We ran DFT (r2SCAN) on CuMnTeO6 (#102) and found that its mean atomic volume is 10 Å³ per atom.